Computed values

PET-MAD, anharmonic (SCPH), on a structure that the potential relaxed and DFT didn't gives Cd2 Li1 Sb1 Te1 (P3m1) (temperature: 600) a lowest static frequency in the superlattice at 600 K by SCPH in a learned potential of -13 cm⁻¹, a static frequency of the softest mode that doubles the cell at 600 K by SCPH in a learned potential of -11 cm⁻¹, a static frequency of the lowest optical mode at Γ at 600 K by SCPH in a learned potential of 18 cm⁻¹, a static frequency of the lowest optical mode at Γ, if it's polar, at 600 K by SCPH in a learned potential of 18 cm⁻¹, an anharmonicity σ at 600 K by SCPH in a learned potential of 0.59 and a temperature from which it is stable by SCPH in a learned potential of 1020 K.
PET-OMat, anharmonic (SCPH), on a structure that the potential relaxed and DFT didn't gives Ag1 Bi1 Sn3 Te5 (R3m) (temperature: 600) a lowest static frequency in the superlattice at 600 K by SCPH in a learned potential of -1 cm⁻¹, a static frequency of the softest mode that doubles the cell at 600 K by SCPH in a learned potential of -1 cm⁻¹, a static frequency of the lowest optical mode at Γ at 600 K by SCPH in a learned potential of 21 cm⁻¹, a static frequency of the lowest optical mode at Γ, if it's polar, at 600 K by SCPH in a learned potential of 21 cm⁻¹, an anharmonicity σ at 600 K by SCPH in a learned potential of 0.56 and a volume at 600 K by SCPH in a learned potential of 33.30 Å³ per atom.
PET-OMat, anharmonic (SCPH), on a structure that the potential relaxed and DFT didn't predicts that Ag2 Te1 (Pnma) (temperature: 600) has a lowest static frequency in the superlattice at 600 K by SCPH in a learned potential of -5 cm⁻¹, a static frequency of the softest mode that doubles the cell at 600 K by SCPH in a learned potential of 5 cm⁻¹, a static frequency of the lowest optical mode at Γ at 600 K by SCPH in a learned potential of -5 cm⁻¹, an anharmonicity σ at 600 K by SCPH in a learned potential of 0.69, a volume at 600 K by SCPH in a learned potential of 26.61 Å³ per atom and a vibrational free energy at 600 K by SCPH in a learned potential of -297.4 meV per atom.
PET-OMat, anharmonic (SCPH), on a structure that the potential relaxed and DFT didn't gives Ba2 Sn1 (Fm-3m) (temperature: 600) a lowest static frequency in the superlattice at 600 K by SCPH in a learned potential of 22 cm⁻¹, a static frequency of the softest mode that doubles the cell at 600 K by SCPH in a learned potential of 26 cm⁻¹, a static frequency of the lowest optical mode at Γ at 600 K by SCPH in a learned potential of 68 cm⁻¹, an anharmonicity σ, with zero-point motion, at 600 K by SCPH in a learned potential of 0.39, a volume at 600 K by SCPH in a learned potential of 52.00 Å³ per atom and a vibrational free energy at 600 K by SCPH in a learned potential of -294.3 meV per atom.